intermetallic La2Pd3CuIn4 [P-4m2, No. 115] by vdW-DF-cx => calculated band-gap energy 0.0 eV
Cd4Sn2SeTe5 [P3m1, No. 156], keeping the Pb4Sn2SeTe5 lattice by DFT (PBEsol) => calculated band-gap energy 0.0 eV
XeC2O4F2 [C2/m, No. 12], P = 3 GPa by DD-RSH-CAM => calculated band-gap energy 7.4 eV
potassium ruthenium oxide (KRuO3) [P2_1/c, No. 14], (001) biaxial strain, ε = +1% by optPBE-vdW => calculated band-gap energy 0.2 eV